Within GFN1-xTB (tight binding), Ti4VC5 (space group R-3m) is found to have an arithmetic mean of the Voigt and Reuss shear moduli of 132.2 GPa, an E_VRH of 339.9 GPa, an elastic constant C11 of 449.9 GPa, an elastic constant C12 of 180.9 GPa, an elastic constant C13 of 175.2 GPa and an elastic constant C33 of 411.9 GPa. Within PET-OMat-S (machine-learned potential), AuIn2 (space group Fm-3m) is found to have an arithmetic mean of the Voigt and Reuss shear moduli of 23.04 GPa, an E_VRH of 59.76 GPa, an elastic constant C11 of 74.75 GPa, an elastic constant C12 of 36.23 GPa, an elastic constant C44 of 25.96 GPa and a Hill-averaged Poisson ratio of 0.297. Within SevenNet-0 (machine-learned potential), bcc cobalt (remark: doubtful: the cell is unstable against strain in DFT) is found to have an arithmetic mean of the Voigt and Reuss shear moduli of 40.53 GPa, an E_VRH of 104.7 GPa, an elastic constant C11 of 86.08 GPa, an elastic constant C12 of 82.38 GPa and an elastic constant C44 of 126.3 GPa. Experimentally, Co (P63/mmc) has a shear modulus of 75 GPa. Experimentally, Co (α (hcp), P63/mmc) has a Young's modulus of 210 GPa. Zr3Si3N8 (space group R3) was studied in PET-OMAD-S (machine-learned potential), where its arithmetic mean of the Voigt and Reuss shear moduli equals 72.48 GPa, its E_VRH equals 188.5 GPa, its elastic constant C11 equals 245.9 GPa, its elastic constant C12 equals 113.2 GPa, its elastic constant C13 equals 92.08 GPa and its elastic constant C33 equals 336.6 GPa. Within MACE-MPA-0 (machine-learned potential), wolframite-type ScNbO4 (space group P2/c) is found to have an arithmetic mean of the Voigt and Reuss shear moduli of 61.44 GPa, an E_VRH of 163.0 GPa, a Hill-averaged Poisson ratio of 0.326, a polycrystalline longitudinal sound velocity of 7.174 km/s, a shear sound speed (polycrystalline) of 3.643 km/s and a θD^el of 530.0 K. Within MACE-MPA-0 (machine-learned potential), orthorhombic AlInO₃ (space group Imma) is found to have an arithmetic mean of the Voigt and Reuss shear moduli of 93.54 GPa, an E_VRH of 238.9 GPa, a Hill-averaged Poisson ratio of 0.277, a polycrystalline longitudinal sound velocity of 7.039 km/s, a shear sound speed (polycrystalline) of 3.908 km/s and a θD^el of 595.8 K. rock-salt SnS (space group Fm-3m) was studied in DFT-LDA, where its arithmetic mean of the Voigt and Reuss shear moduli equals 36.63 GPa, its E_VRH equals 92.69 GPa, its elastic constant C11 equals 169.7 GPa, its elastic constant C12 equals 13.85 GPa, its elastic constant C44 equals 20.90 GPa and its Hill-averaged Poisson ratio equals 0.265. In the lab, SnS (Pnma) shows a shear modulus of 14.5 GPa (ultrasonic pulse echo), a Young's modulus of 39.6 GPa (ultrasonic pulse echo) and a Poisson's ratio of 0.37 (ultrasonic pulse echo). tetragonal PbHfBa₂O₆ (space group P4/mmm) was studied in SevenNet-0 (machine-learned potential), where its arithmetic mean of the Voigt and Reuss shear moduli equals 76.77 GPa, its E_VRH equals 190.9 GPa, its Hill-averaged Poisson ratio equals 0.243, its polycrystalline longitudinal sound velocity equals 5.301 km/s, its shear sound speed (polycrystalline) equals 3.087 km/s and its θD^el equals 408.1 K. Within MACE-MPA-0 (machine-learned potential), orthorhombic Al₂Sc₃N₅ (space group Immm) is found to have an arithmetic mean of the Voigt and Reuss shear moduli of 137.3 GPa and an E_VRH of 340.5 GPa. Within PET-OMat-S (machine-learned potential), trigonal NbSiC₂ (space group P3m1) is found to have an arithmetic mean of the Voigt and Reuss shear moduli of 56.52 GPa, an E_VRH of 153.9 GPa, an elastic constant C11 of 311.7 GPa, an elastic constant C12 of 106.6 GPa, an elastic constant C13 of 119.2 GPa and an elastic constant C33 of 365.8 GPa. Within PET-MAD-S 1.6 (machine-learned potential), rhombohedral NbTa₄C₅ (space group R-3m) is found to have an arithmetic mean of the Voigt and Reuss shear moduli of 135.8 GPa, an E_VRH of 344.2 GPa, an elastic constant C11 of 421.2 GPa, an elastic constant C12 of 131.8 GPa, an elastic constant C13 of 189.2 GPa and an elastic constant C33 of 357.9 GPa. Within SevenNet-0+D3(BJ) (machine-learned potential), Mg2Cd2Se3Te (space group P3m1) is found to have an arithmetic mean of the Voigt and Reuss shear moduli of 12.29 GPa, an E_VRH of 33.89 GPa, an elastic constant C11 of 64.04 GPa, an elastic constant C12 of 40.25 GPa, an elastic constant C13 of 34.15 GPa and an elastic constant C33 of 74.72 GPa. monoclinic AlGaInP₃ (space group Cm) was studied in PET-OMat-S+D3(BJ) (machine-learned potential), where its arithmetic mean of the Voigt and Reuss shear moduli equals 40.75 GPa, its E_VRH equals 104.0 GPa, its Hill-averaged Poisson ratio equals 0.276, its hardness (Vickers, empirical estimate) equals 6.153 GPa, its polycrystalline longitudinal sound velocity equals 5.838 km/s and its shear sound speed (polycrystalline) equals 3.249 km/s. Within MACE-MPA-0 (machine-learned potential), cubic SrB₆ (strontium hexaboride) (space group Pm-3m) is found to have an arithmetic mean of the Voigt and Reuss shear moduli of 90.90 GPa, an E_VRH of 229.3 GPa, an elastic constant C11 of 364.3 GPa, an elastic constant C12 of 57.72 GPa, an elastic constant C44 of 63.16 GPa and a Hill-averaged Poisson ratio of 0.261. Within SevenNet-0 (machine-learned potential), orthorhombic Sn₂GeSi (space group Pmm2) (remark: doubtful: it relaxed to a cell whose proportions differ from the given one's by over 8%) is found to have an arithmetic mean of the Voigt and Reuss shear moduli of 13.20 GPa and an E_VRH of 36.25 GPa. orthorhombic Mg₆SeTe₅ (space group Cmmm) was studied in PET-MAD-S 1.6 (machine-learned potential), where its arithmetic mean of the Voigt and Reuss shear moduli equals 31.28 GPa, its E_VRH equals 76.55 GPa, its Hill-averaged Poisson ratio equals 0.224, its polycrystalline longitudinal sound velocity equals 4.328 km/s, its shear sound speed (polycrystalline) equals 2.582 km/s and its θD^el equals 289.3 K. Within PET-MAD-S 1.6 (machine-learned potential), wurtzite aluminum nitride (space group P6₃mc) is found to have an arithmetic mean of the Voigt and Reuss shear moduli of 126.5 GPa, an E_VRH of 311.4 GPa, an elastic constant C11 of 378.6 GPa, an elastic constant C12 of 118.0 GPa, an elastic constant C13 of 96.51 GPa and an elastic constant C33 of 357.9 GPa. Experiment gives it a shear modulus of 131 GPa, a Young's modulus of 310 GPa (ceramic, 99.8% pure), a C11 of 410 GPa (wurtzite, 300 K), a C12 of 149 GPa, a C13 of 100 GPa (wurtzite, 300 K) and a C33 of 395 GPa (wurtzite). wurtzite SiGe was studied in DFT (PBEsol), where its arithmetic mean of the Voigt and Reuss shear moduli equals 51.29 GPa, its E_VRH equals 126.9 GPa, its total-energy difference E − E_P3m1 equals 15.92 meV per atom, its Hill-averaged Poisson ratio equals 0.237 and its hardness (Vickers, empirical estimate) equals 7.745 GPa. Within MACE-MPA-0 (machine-learned potential), rhombohedral MoCr₄N₅ (space group R-3m) is found to have an arithmetic mean of the Voigt and Reuss shear moduli of 50.71 GPa, an E_VRH of 137.9 GPa, an elastic constant C11 of 240.9 GPa, an elastic constant C12 of 123.8 GPa, an elastic constant C13 of 136.0 GPa and an elastic constant C33 of 205.5 GPa. Within DFT (r2SCAN), cubic CdSe (cadmium selenide) (space group F-43m) (using the CdS cell parameters) is found to have an arithmetic mean of the Voigt and Reuss shear moduli of 8.28 GPa, an E_VRH of 24.09 GPa, an elastic constant C11 of 95.14 GPa, an elastic constant C12 of 88.16 GPa and an elastic constant C44 of 14.55 GPa. Measurements on CdSe (F-43m) find a Young's modulus of 53 GPa (film, on GaSb (211)B substrate, nanoindentation). Measurements on unstrained CdSe (P63mc) find a shear modulus of 15 GPa (polycrystal, 298 K). Within PET-OMat-S+D3(BJ) (machine-learned potential), InGa5P6 (space group Cm) is found to have an arithmetic mean of the Voigt and Reuss shear moduli of 44.56 GPa, an E_VRH of 112.3 GPa, a Hill-averaged Poisson ratio of 0.260, a hardness (Vickers, empirical estimate) of 6.728 GPa, a polycrystalline longitudinal sound velocity of 5.671 km/s and a shear sound speed (polycrystalline) of 3.230 km/s. Within DFT (PBEsol), LaY2N3 (space group P-3m1) is found to have an arithmetic mean of the Voigt and Reuss shear moduli of 103.2 GPa, an E_VRH of 253.4 GPa, an elastic constant C11 of 283.0 GPa, an elastic constant C12 of 83.88 GPa, an elastic constant C13 of 89.56 GPa and an elastic constant C33 of 306.4 GPa. Within PET-MAD-S 1.6 (machine-learned potential), MgCu2HfTe4 (space group I-4) is found to have an arithmetic mean of the Voigt and Reuss shear moduli of 10.58 GPa, an E_VRH of 29.59 GPa, an elastic constant C11 of 58.35 GPa, an elastic constant C12 of 44.14 GPa, an elastic constant C13 of 44.71 GPa and an elastic constant C33 of 54.90 GPa. Within PET-OMat-S (machine-learned potential), cubic ZrO2 (space group Fm-3m) is found to have an arithmetic mean of the Voigt and Reuss shear moduli of 104.5 GPa, an E_VRH of 273.1 GPa, an elastic constant C11 of 519.0 GPa, an elastic constant C12 of 93.87 GPa and an elastic constant C44 of 62.12 GPa. When it is measured, the Young's modulus is 200 GPa (cubic, ceramic, 293 K), the C11 is 410 GPa (cubic, single crystal, Y2O3-stabilised, 4-20 wt% Y2O3), the C12 is 110 GPa (cubic, single crystal) and the C44 is 60 GPa (cubic, single crystal). When ZrO2 (monoclinic, P21/c) is measured, the shear modulus is 96.3 GPa (polycrystal, 298 K).